Calculated properties

DFT (r2SCAN) gives a Ga atom (bonded to 4 O; 3.80 Å from the defect) at an O vacancy holding two H (charge 0; as two H on metals; the missing O was bonded to 3 In and 1 Zn; nearest metals In at 1.8 Å, Zn at 2.0 Å, In at 2.2 Å, In at 2.6 Å and Ga at 3.5 Å) in amorphous InGaZnO4 (a-InGaZnO4) (remark: not checked against measurements; a learned potential made the glass; includes a lasting rearrangement of the glass; with the core hole its sign may differ) a ΔE_B(Ga 1s, initial state) with respect to the pristine-film Ga average of -0.28 eV and an initial-state Ga 1s core-level binding energy shift relative to the same atom in the defect-free structure of -0.22 eV.